PBEsol on r2SCAN+rVV10 geometries run on polar o-phase (Pca21) HfO₂ (101) film with 8 layers of metal ions and vacuum on both sides, spontaneous polarization along c, positive termination gains 2 F⁻ and negative termination has 2 O swapped for F, both per 36 Å² (remark: not checked against measurements) finished: energy of the uncleaved crystal above the bulk monoclinic phase (space group P21/c) = 60.0 meV per cation